Within r2SCAN+rVV10, the Wulff shape of non-polar orthorhombic (Pbcn) Hf0.5Zr0.5O2 (with water at a chemical potential of -1.5 eV from a free molecule's energy at 0 K, built from the faces (001), (010), (011), (100), (101), (110), (111)) (remark: not checked against measurements) is found to have an area share of the (110) faces of 25 %, an area share of the (111) faces of 56 %, an area share of the (010) faces of 5 %, an area share of the (100) faces of 2 % and an area share of the (001) faces of 9 %.